GGA-PBEsol gives the Zn_i defect in c-boron nitride (in the energetically most favorable arrangement on its migration route) (remark: a rival form or path lies close; not checked against measurements) a relaxation volume (charge +2, Fermi level at the valence band top) of 15.7 Å³ and a relaxation volume (charge +2, Fermi level at the conduction band bottom) of 16.6 Å³.